First-principles data

Task: estimate the r2SCAN result for CuLaOTe [P2₁/m, #11] (no spin).
Answer: crystallographic density Dx 7.02 g/cm^3 and E_coh per atom 5.32 eV atom⁻¹

Task: estimate the r2SCAN result for La2AgSe [Cmcm].
Answer: crystallographic density Dx 6.63 g/cm^3, formation energy ΔEcp relative to the most competing phases 32 meV/atom, E_coh per atom 4.55 eV atom⁻¹ and total DOS at the Fermi energy 0.68 per eV per atom

Q: What does r2SCAN give for Ti5Ta2Nb5 [C2/m]?
A: The crystallographic density Dx is 8.34 g/cm^3, the formation energy ΔEcp relative to the most competing phases is 44 meV/atom, the E_coh per atom is 5.92 eV atom⁻¹ and the total DOS at the Fermi energy is 1.35 per eV per atom.

Q: What does r2SCAN+U give for Ba7U7O24 [P1]?
A: The crystallographic density Dx is 7.53 g/cm^3 and the formation energy ΔEcp relative to the most competing phases is 51 meV/atom.

Q: What does r2SCAN+rVV10 give for SnGa₂CdAs₄ [I4̄2m, #121]?
A: The crystallographic density Dx is 5.54 g/cm^3, the formation energy ΔEcp relative to the most competing phases is 24 meV/atom and the E_coh per atom is 3.17 eV atom⁻¹.

Task: estimate the r2SCAN+rVV10 result for AgMgGaSe3 [Cm].
Answer: crystallographic density Dx 4.84 g/cm^3, formation energy ΔEcp relative to the most competing phases 37 meV/atom and E_coh per atom 3.48 eV atom⁻¹

Q: What does r2SCANh give for SrPb15Tm8Sb8O48 [P1] (no spin)?
A: The crystallographic density Dx is 9.32 g/cm^3.

Q: What does r2SCAN give for AlInZnO₄ [Cmcm, #63]?
A: The crystallographic density Dx is 5.59 g/cm^3, the formation energy ΔEcp relative to the most competing phases is 92 meV/atom and the E_coh per atom is 4.94 eV atom⁻¹.

Q: What does r2SCAN+rVV10 give for CdRbCl₃ [Pnma, #62]?
A: The crystallographic density Dx is 3.80 g/cm^3, the formation energy ΔEcp relative to the most competing phases is -26 meV/atom and the E_coh per atom is 3.03 eV atom⁻¹.

Q: What does HSE06 give for HfMoSb4 [Cm]?
A: The crystallographic density Dx is 9.30 g/cm^3 and the formation energy ΔEcp relative to the most competing phases is -5 meV/atom.

Task: estimate the r2SCAN result for PtW₁₅C₁₆ [Fmm2, #42].
Answer: crystallographic density Dx 15.62 g/cm^3, formation energy ΔEcp relative to the most competing phases 115 meV/atom, E_coh per atom 7.78 eV atom⁻¹ and total DOS at the Fermi energy 0.18 per eV per atom

Q: What does r2SCAN give for HfZr4C4 [C2/m]?
A: The crystallographic density Dx is 7.55 g/cm^3, the formation energy ΔEcp relative to the most competing phases is 6 meV/atom, the E_coh per atom is 7.59 eV atom⁻¹ and the total DOS at the Fermi energy is 0.25 per eV per atom.

Task: estimate the r2SCAN result for NaAl(CO₃)(OH)₂ [Imma, #74].
Answer: crystallographic density Dx 2.45 g/cm^3, formation energy ΔEcp relative to the most competing phases -11 meV/atom and E_coh per atom 5.09 eV atom⁻¹
Experiment gives it a density of 2.4 g/cm³ (printed as relative density).

Task: estimate the r2SCAN result for HfScN₂ [R3̄m, #166].
Answer: crystallographic density Dx 9.11 g/cm^3, formation energy ΔEcp relative to the most competing phases -4 meV/atom, E_coh per atom 7.13 eV atom⁻¹ and total DOS at the Fermi energy 0.22 per eV per atom

Task: estimate the r2SCAN+rVV10 result for Be₂ZnTe₃ [Cc, #9].
Answer: crystallographic density Dx 5.34 g/cm^3, formation energy ΔEcp relative to the most competing phases 9 meV/atom and E_coh per atom 3.30 eV atom⁻¹

Task: estimate the r2SCAN-L result for C49 TiSi2 [Cmcm].
Answer: crystallographic density Dx 4.04 g/cm^3 and total DOS at the Fermi energy 0.24 per eV per atom
Experimentally, it has a density of 3.9 g/cm³ (C49).

Q: What does HSE06 give for Ca20Ge9Si3O44 [P1]?
A: The crystallographic density Dx is 3.62 g/cm^3 and the formation energy ΔEcp relative to the most competing phases is 22 meV/atom.

Q: What does r2SCAN give for La₂Sr₂O₅ [C2/c, #15]?
A: The crystallographic density Dx is 5.62 g/cm^3, the formation energy ΔEcp relative to the most competing phases is 57 meV/atom and the E_coh per atom is 6.16 eV atom⁻¹.

Q: What does r2SCAN+rVV10 give for Ag₂NaKGeS₄ [F222, #22]?
A: The crystallographic density Dx is 3.83 g/cm^3, the formation energy ΔEcp relative to the most competing phases is 22 meV/atom and the E_coh per atom is 3.49 eV atom⁻¹.

Task: estimate the r2SCAN result for Ba18Sr35PbO54 [P1].
Answer: crystallographic density Dx 5.50 g/cm^3, formation energy ΔEcp relative to the most competing phases 25 meV/atom and E_coh per atom 5.22 eV atom⁻¹

Q: What does r2SCAN give for Gd2HfN3 [C2/m]?
A: The crystallographic density Dx is 10.70 g/cm^3, the formation energy ΔEcp relative to the most competing phases is 6 meV/atom, the E_coh per atom is 6.66 eV atom⁻¹ and the total DOS at the Fermi energy is 0.19 per eV per atom.

Task: estimate the r2SCAN+rVV10 result for Y₄C₇ [P2₁/c, #14].
Answer: crystallographic density Dx 4.62 g/cm^3, formation energy ΔEcp relative to the most competing phases -31 meV/atom, E_coh per atom 6.95 eV atom⁻¹ and total DOS at the Fermi energy 0.01 per eV per atom

Q: What does r2SCAN give for LiScO2 [I41/amd]?
A: The crystallographic density Dx is 3.42 g/cm^3 and the formation energy ΔEcp relative to the most competing phases is -67 meV/atom.

Task: estimate the r2SCAN result for Y₅Gd₃O₁₂ [P1, #1].
Answer: crystallographic density Dx 6.04 g/cm^3, formation energy ΔEcp relative to the most competing phases 1 meV/atom and E_coh per atom 7.15 eV atom⁻¹